Simulation summary

Q: What does r2SCAN+U give for Ni2OF3 (space group Amm2)?
A: The volume per atom is 11 A^3/atom.